Simulation summary

rev-vdW-DF2//r2SCAN+rVV10 run on otherwise clean Si(001)-2×1, reaction SiH2* → SiH* + H* (decomposition of an adsorbed fragment; the group's H moves to a surface Si atom that is bonded to its site) bridging neighbouring atoms of two dimers in one row (Si and Ge), 2.36 nm² cell (remark: not checked against measurements; a state with two lone dangling bonds may have a lower, spin-polarized form) finished: reaction energy, E(products) − E(reactants) = -0.13 eV
rev-vdW-DF2//r2SCAN+rVV10 run on amorphous MoO3 with 4.1 OH per nm² (a model of molybdenum's native oxide), reaction [C4H9O3P]H* + HfCl4 → [C4H9O3P]HfCl3* + HCl at a full inhibitor layer of butylphosphonic acid (bound by BuPO3H2 + OH* → PC4H10O3* + H2O; 3.4 per nm²), less one molecule per cell,, 1.46 nm² cell (remark: not checked against measurements; one patch of a glass that a learned potential made; the reference layer relaxed to a lower form) finished: E(adsorbed products) − E(separated reactants) = -0.96 eV
optB88-vdW//rev-vdW-DF2 run on the reaction RuOF3* → RuOF2* + F* on Ru(0001) (remark: this method puts whole depositions too far uphill) finished: reaction energy with each species adsorbed separately = -0.21 eV
r2SCAN+rVV10//rev-vdW-DF2 run on decomposition of the BO adsorbate to B and O adatoms on rhodium (211) (remark: not checked against measurements; the slab's lower magnetic state isn't used) finished: reaction energy with each species adsorbed separately = 0.83 eV
rev-vdW-DF2 run on reaction MoI4* + SiI3* → MoI3* + SiI4* on the Si-terminated tetragonal MoSi2(112) surface (remark: this method puts whole depositions too far uphill; an adsorbate has partly split) finished: reaction energy with each species adsorbed separately = -1.49 eV
r2SCAN+rVV10 run on Ge(111), with one H on each top Ge atom, etch step (*Ge)GeI3 → *GeI + GeI2(g) (GeI2 leaving), 1.25 nm² cell (remark: this method missed its lab check on desorption) finished: energy change on reaction to the separated products = 0.96 eV, desorption energy of the gas-phase product = 0.62 eV
rev-vdW-DF2//r2SCAN+rVV10 run on Mo (110), bare, reaction Mo(CO)6 → Mo(CO)5* + CO* at a full inhibitor layer of ethanethiol (bound by EtSH → C2H5S* + ½ H2; 5.9 per nm²), less one molecule per cell,, 1.54 nm² of surface per supercell (remark: not checked against measurements; the inhibitors move aside, over an unknown barrier) finished: E(adsorbed products) − E(separated reactants) = -1.29 eV
rev-vdW-DF2 run on reaction Ti(C2H4)CpCl2* → TiCpCl2* + C2H4* on Al-terminated γ-TiAl(110) (remark: this method puts whole depositions too far uphill) finished: reaction energy with each species adsorbed separately = -0.54 eV
RPBE//r2SCAN+rVV10 run on Ir(111) + 8.8 F nm⁻² (terrace), etch step *IrF3 + *F → IrF4(g) (the Ir is an adatom, and takes F from the terrace), periodic surface cell, 1.02 nm² in area (remark: not checked against measurements) finished: surface reaction energy before product desorption = 0.74 eV, reaction energy with the product kept adsorbed in its lowest-energy geometry found = 0.66 eV
RPBE//r2SCAN+rVV10 run on Si(111) terminated with one H per outermost Si atom, etch step (*Si)SiF3 + F(g) → *Si• + SiF4(g) (F• breaking the last Si-Si back bond; once the site has reacted with 2 HF), periodic surface cell, 1.15 nm² in area (remark: not checked against measurements; its electronic state is in doubt) finished: reaction energy from the separated reactants to the adsorbed products, before desorption = -4.86 eV, E_des of the gaseous product = -0.16 eV
r2SCAN+rVV10//rev-vdW-DF2 run on the reaction Ta(N(CH3)2)(NH3)* → Ta(N(CH3)2)* + NH3* on N-terminated ε-TaN(10-11) (remark: this method puts whole depositions too far uphill) finished: reaction energy with each species adsorbed separately = -0.32 eV
RPBE//rev-vdW-DF2 run on decomposition of surface-bound CH3CC to surface-bound CH2CC and hydrogen adatom on Ni(111) (remark: not checked against measurements) finished: reaction energy with each species adsorbed separately = 0.38 eV